r²SCAN+rVV10 run on Ba₂Mg₄Mn₂Pd₄Rh₃ (space group R3̄m) finished: enthalpy of formation = -0.5 eV atom⁻¹
HSE06 run on Ag₃PSe₄ (space group Pmn2₁) finished: enthalpy of formation = -0.2 eV atom⁻¹
r²SCAN run on Ta₂B (ditantalum boride) (space group I4/m) finished: enthalpy of formation = -0.6 eV atom⁻¹
r²SCAN+D4 run on RhTeZn (space group P3̄m1) finished: enthalpy of formation = -0.3 eV atom⁻¹
r²SCAN+rVV10 run on BHf₂Te₂Tl (space group P3̄m1) finished: enthalpy of formation = -0.7 eV atom⁻¹
r²SCAN+rVV10 run on GeInTe₂ (space group R3̄m) finished: enthalpy of formation = -0.2 eV atom⁻¹
r²SCAN run on C₄NTa₅ (space group P6₃/mmc) finished: enthalpy of formation = -0.8 eV atom⁻¹
r²SCAN run on BaLaZr3Os2SnS (space group P4/nmm) finished: enthalpy of formation = -1.0 eV atom⁻¹